First-principles data

- CrPd₆Zn [P4/mmm], two-up, one-down spin sequence: BEEF-vdW (remark: doubtful) energy relative to the parallel start -38.65 meV per Cr atom
- CaCrCoC₂ [I4̄m2], 120° spin spiral: LDA (remark: doubtful: it includes the strain energy of another functional's geometry) energy relative to the parallel start -0.136 meV per Cr atom
- CrPt₃ [P6₃/mmc], ↑↑↓↓ spin order: r²SCAN (remark: doubtful) energy relative to the parallel start -66.13 meV per Cr atom